Crystal  Symmetry  Case  Functional  Formation energy per atom [eV per atom]  experiment
Ti4FeC3  Pmma  no spin  DFT-r2SCAN  -0.64  -
magnesium molybdenum nitride (MgMo₂N₄)  Pmma  -  DFT-r2SCAN  -0.50  -
Sr₂O(O₃)  Cm  -  DFT-r2SCAN  -1.90  SrO2 (I4/mmm): formation enthalpy = -153.6 kcal/mol (298 K)
sodium strontium ruthenium oxide (NaSr₃RuO₆)  R-3c  -  DFT-r2SCAN  -2.43  -
intermetallic Ta₆ReAu  Pm-3  -  DFT-r2SCAN  -0.19  -
strontium silver fluoride (SrAg₂F₄)  P4/mmm  -  r²SCAN+rVV10  -2.47  -
nickel iridium oxide (NiIr₂O₅)  Cm  -  r²SCAN+U  -1.05  -
gallium niobium oxide (GaNbO₃)  P-1  -  DFT-r2SCAN  -2.26  -
barium yttrium sulfide (Ba₂Y₂S₅)  Pbam  -  DFT-r2SCAN  -2.41  -
barium silver oxide (BaAg₄O₃)  P1  -  DFT-r2SCAN  -0.85  -
barium manganese aluminum nitride (Ba₂MnAlN₃)  P-1  -  DFT-r2SCAN  -0.91  -
LaMgNiN3  C2/m  -  DFT-r2SCAN  -0.59  -
silver zinc oxide (Ag₂Zn₃O₄)  Cc  -  DFT-r2SCAN  -1.12  -
CuAu2TiSe4  P-42m  -  r²SCAN+rVV10  -0.46  -
InGaIrS5  P2/m  no spin  r²SCAN+rVV10  -0.65  -
zirconium tungsten oxide (ZrW₂O₇)  C2/c  -  r²SCAN+rVV10  -2.65  -
NiSi₂O₅  C2/c  -  r²SCAN+U  -2.53  -
AlB2-type CrB2  P6/mmm  no spin  DFT-r2SCAN  -0.22  CrB2 (hexagonal, P6/mmm): formation enthalpy = -30 kcal/mol
La₂GeTe₄  Pbam  -  r²SCAN+rVV10  -1.28  -
copper tin oxide (Cu₄SnO₄)  P4₂/nmc  -  r²SCAN+rVV10  -0.64  -
scandium palladium hydride (Sc₃PdH₄)  P4/mmm  -  DFT-r2SCAN  -0.78  -
Al2B  P-1  -  DFT-r2SCAN  0.03  -
gallium ruthenium oxide (Ga₂RuO₆)  Pbcn  -  DFT-r2SCAN  -1.50  -
molybdenum technetium bromide (MoTcBr₇)  P-1  -  r²SCAN+rVV10  -0.65  -
Be₃Sb₂P₄  P222₁  -  r²SCAN+rVV10  -0.20  -
lead titanium oxide (Pb₉Ti₅O₂₈)  Cmmm  -  r²SCAN+U+rVV10  -1.83  -
K₂Na₂Li₂Co₂O₅  P4₂/mnm  -  r²SCAN+U  -1.51  -
bismuth scandium telluride (BiScTe₃)  P4/nmm  -  r²SCAN+rVV10  -0.59  -
zinc chromium sulfide (Zn₂CrS₄)  Cm  -  r²SCAN+rVV10  -0.85  -
intermetallic LaHf₄Mo₂  P4/nmm  -  DFT-r2SCAN  0.02  -
intermetallic CoZn₂  I4/mmm  -  DFT-r2SCAN  0.32  -
molybdenum oxide (Mo₃O₅)  C2/c  -  r²SCAN+U  -1.93  -